amorphous SiO2 surface with 1.4 free OH/nm², etch step (*O)SiF3 + HF(g) + HF(g) → *OH + HF(g) + SiF4(g) (HF breaking the last Si-O back bond, with a second HF as the proton's relay; once the site has reacted with 2 HF), four-coordinate Si site, Si-F = 1.56/1.57/1.58 Å and Si-O = 1.59 Å in the initial state, 1.59 Å bond dissociates, 1.45 nm² periodic cell
functional: r2SCAN+rVV10
remark: not checked against measurements; one patch of a glass that a learned potential made; one site of one small amorphous model; the surface is metastable, as it has a lower form
E_coads (both molecules before reaction, negative when bound): -1.25 eV
ΣE(isolated products) − ΣE(isolated reactants): 0.05 eV
final-state energy relative to the separated reactants (products still adsorbed): -0.96 eV
energy required to desorb both gaseous products: 1.01 eV

β-phase Si3N4(0001) with 6.0 Si-H and 6.0 NH per square nanometre, etch step (*N)2(*NH)SiH + HF(g) + HF(g) → (*N)(*NH)SiHF + *NH + HF(g) (HF breaking the Si-N back bond (to *N), with a second HF as the proton's relay), periodic slab with a lateral area of 1.50 nm²
functional: rev-vdW-DF2//r2SCAN+rVV10
remark: not checked against measurements
E_coads (both molecules before reaction, negative when bound): -0.98 eV
ΣE(isolated products) − ΣE(isolated reactants): 0.08 eV
E(separated products) − E(separated reactants) at the best site found: -0.39 eV
final-state energy relative to the separated reactants (products still adsorbed): -0.27 eV